V₂Bi₄O₁₁ [Cm, monoclinic] by r²SCAN shifted to the HSE06 gap => absorption threshold for vertical transitions at α = 1 μm⁻¹ 3.83 eV, calculated offset of the absorption onset above the band gap 0.14 eV, absorption threshold for vertical transitions at α = 10 μm⁻¹ 4.23 eV, direct absorption coefficient at 589 nm 0.00 per μm, photovoltaic efficiency limit of a 0.5 μm film from direct optical transitions 0.2 %
RbF₃ [P2₁2₁2₁, orthorhombic] by r²SCAN shifted to the HSE06 gap => absorption threshold for vertical transitions at α = 1 μm⁻¹ 4.37 eV, calculated offset of the absorption onset above the band gap 0.03 eV, absorption threshold for vertical transitions at α = 10 μm⁻¹ 4.47 eV, direct absorption coefficient at 589 nm 0.00 per μm, photovoltaic efficiency limit of a 0.5 μm film from direct optical transitions 0.0 %
Co₁₀Ge₃O₁₆ [R-3m, rhombohedral] by r²SCAN+U shifted to the HSE06 gap => absorption threshold for vertical transitions at α = 1 μm⁻¹ 3.88 eV, calculated offset of the absorption onset above the band gap 0.64 eV, absorption threshold for vertical transitions at α = 10 μm⁻¹ 4.46 eV, direct absorption coefficient at 589 nm 0.00 per μm, photovoltaic efficiency limit of a 0.5 μm film from direct optical transitions 0.3 %
kröhnkite-type Na₂Cd(SO₄)₂·2H₂O by r²SCAN shifted to the HSE06 gap => absorption threshold for vertical transitions at α = 1 μm⁻¹ 6.95 eV, calculated offset of the absorption onset above the band gap 0.80 eV, absorption threshold for vertical transitions at α = 10 μm⁻¹ 8.10 eV, direct absorption coefficient at 589 nm 0.00 per μm, photovoltaic efficiency limit of a 0.5 μm film from direct optical transitions 0.0 %